Calculated properties

Compound  Symmetry  Theory  Mean imaginary part of the interband dielectric function from 800 to 2500 nm
Ir2Th3Ge4  #12  r²SCAN  33
PdCuSe2  #2  r²SCAN  17
Zr2CSb  #166  r²SCAN  31
LaRu3Si7  R-3c  r²SCAN  26
Al4Ga4Y3  #71  r²SCAN  46
Sc4GeTe2S  P2/m  r²SCAN  8.6
SnIr2Mg4Si  #187  r²SCAN  12
SnAgSr  #62  r²SCAN  18
BiAg8Se6  #148  r²SCAN  1.7
Ru4Al3Ge  Pmmm  r²SCAN  4.8
Y2Ir4Ga3Al  P-4m2  r²SCAN  29
GaTi2ScC  #123  r²SCAN  9.9
AuLaCaSi3  #69  r²SCAN  15
Zn4Au5Ni  #123  r²SCAN  37
GaV2Ta  #123  r²SCAN  29
Pd3Mg2La3  #193  r²SCAN  44
PdSc6Ge2  #189  r²SCAN  31
Ti4CuGa5  P4/m  r²SCAN  36
Sc2SiSe  Cmcm  r²SCAN  18
In4ScY2La  #166  r²SCAN  35
RhSr3Ge3  #63  r²SCAN  17
SrCu2SiP  I4mm  r²SCAN  6.5
Ru2LaSb2  #139  r²SCAN  19
Sn4CuY2  #38  r²SCAN  38
MgY3Sr3S8  #166  r2SCAN+rVV10  0.14
BiPd2La2  #127  r2SCAN+rVV10  28
WNb3B4  #6  r²SCAN  34
Ga4Pt6Y  #187  r²SCAN  29
Ni4TaHf  #74  r²SCAN  19
AlZn17Sc  #160  r²SCAN  77
Pd3Mg2Ca  #123  r²SCAN  25
Al4AuRu3  #47  r²SCAN  15